DFT results

When NiPtBi2 (P-3m1, trigonal) is calculated with DFT (r2SCAN), the states at Fermi level with spin-orbit coupling is 0.54 per eV per atom. When PbTcO4Cl (Pmn21) is calculated with DFT (r2SCAN), the mean Bader charge (Pb) is 1.51 e, the mean Bader charge (Tc) is 2.63 e, the mean Bader charge (O) is -0.86 e and the mean Bader charge (Cl) is -0.68 e. We ran DFT (r2SCAN) on Er3Ni6Si2 (Im-3m, cubic) and found that its states at the Fermi level per eV per atom of its element (Er 5d) is 0.18, its states at the Fermi level per eV per atom of its element (Ni 3d) is 0.25 and its states at the Fermi level per eV per atom of its element (Si 3p) is 0.26. We ran DFT (r2SCAN) on ScZr2P (Cmcm, orthorhombic) and found that its interband ε2 (3 eV) is 12 and its interband ε2 (5 eV) is 9.8.